DFT results

When LaSb3Se6 (Pmc2_1) is calculated with r2SCAN+D4, the magnetic moment per atom is 0.00 μB per atom.